Computed values

We ran BEEF-vdW on rescaled rev-vdW-DF2 geometries on one Cu atom filling a single Si vacancy in the uppermost plane of the Ni/Si-terminated NiSi (010) facet (indexed with b < a < c) (remark: the same calculation in rev-vdW-DF2 missed its lab check on pure metals) and found that its substitution energy of Cu for Si relative to bulk Cu and bulk Si is 0.69 eV and its E_seg (vs. equivalent site 5.0 Å deep, negative when this site is preferred) is -0.48 eV. We ran r2SCAN+rVV10 on rescaled rev-vdW-DF2 geometries on Si in place of one Mo atom 2.3 Å below the Mo/Si-terminated tetragonal MoSi2(110) surface (Si relaxes off the site) (remark: the same calculation in rev-vdW-DF2 missed its lab check on pure metals; metastable, as a structure with a displaced host atom lies lower) and found that its substitution energy of Si for Mo relative to bulk Si and bulk Mo is 4.12 eV and its E_seg (vs. equivalent site 4.6 Å deep, negative when this site is preferred) is -0.93 eV. When Cu in place of one Si atom 0.4 Å below the Si-terminated TaSi2(10-12) surface is calculated with BEEF-vdW on rescaled rev-vdW-DF2 geometries (remark: the same calculation in rev-vdW-DF2 missed its lab check on pure metals), the substitution energy of Cu for Si relative to bulk Cu and bulk Si is 1.12 eV and the E_seg (vs. equivalent site 4.2 Å deep, negative when this site is preferred) is -0.22 eV. When F in place of one Si atom in the top plane of the Si/Ti-terminated C54-TiSi2(131) surface (axis convention a < b < c, F relaxes away from the substitutional site) is calculated with BEEF-vdW on rescaled rev-vdW-DF2 geometries (remark: the same calculation in rev-vdW-DF2 missed its lab check on pure metals), the E_f(F_Si) vs. HF(g) − 0.5 H2(g) and solid Si is -1.61 eV and the E_seg (vs. equivalent site 4.6 Å deep, negative when this site is preferred) is -3.67 eV. We ran RPBE on rescaled rev-vdW-DF2 geometries on Al substituting for one Mo atom at a depth of 2.1 Å in Mo(110) (remark: the same calculation in rev-vdW-DF2 missed its lab check on pure metals) and found that its substitution energy of Al for Mo relative to bulk Al and bulk Mo is -0.43 eV and its E_seg (vs. equivalent site 4.4 Å deep, negative when this site is preferred) is 0.14 eV.